{"compound": "a 2-atom Ir cluster on Si(100)-(2×1), with one Cl on each dimer atom", "system": "lowest form found, including any reaction with the surface", "method": "r²SCAN+rVV10", "remark": "an atom lies within the surface; the lowest form lies wholly beneath the top layer; it reacts with the surface, and a lower structure may well be missing", "Bader net charge on the supported cluster (positive = electron-deficient) [e]": -3.35, "adhesion energy relative to the free cluster frozen in its supported geometry (positive = bound) [eV]": 11.73}